First-principles data

We ran PBEsol+DMFT on monoclinic Co$_3$Ni$_8$ [C2/m, No. 12] and found that its calculated band gap is 0.00 eV.

We ran TASK on orthorhombic Ac1 I2 O4 Sr2 Y1 [Amm2, orthorhombic] (remark: doubtful) and found that its hole mass (harmonic mean over directions) is 1.960 m_e.

We ran BEEF-vdW on a V$_{Zn}^{×}$ center in tetragonal Ti$_2$ZnGa [P4/mmm, No. 123] (supercell size: 32 atoms) and found that its density of states within about 0.4 eV of the Fermi level is 0.922 states/eV per atom.

When Pb substituting for As (5-fold site) in La2Pd4As3Te [C222] (1 in 9) is calculated with HSE06, the density of states within about 0.4 eV of the Fermi level is 0.349 states/eV per atom.

We ran r²SCAN on monoclinic Zr$_{15}$C$_{11}$NO$_3$ [Cm, No. 8] and found that its density of states within about 0.4 eV of the Fermi level is 0.287 states/eV per atom.

When a neutral Ga interstitial in Sr2IrGa2 [C2/m] (30-atom cell, from the pure elements) is calculated with rev-vdW-DF2 (remark: doubtful: it includes the strain energy of another functional's geometry), the formation energy is 0.59 eV.

We ran r²SCAN on a (11-20) slab of rhombohedral CaPtAl$_2$ [R3m, No. 160] (8.6-Å-thick slab) and found that its surface energy is 1.23 J/m2.

We ran r²SCAN on a Sn$_{Al}$ center (2-fold site) in hexagonal BaMn$_2$Al$_9$ [P6/mmm, No. 191] (5.56% Sn substitution) and found that its density of states within about 0.4 eV of the Fermi level is 0.333 states/eV per atom, its spin polarisation near the Fermi level is -48.51 %, its net spin moment of the cell is 6.865 μB and its largest spin moment on one atom is 1.995 μB.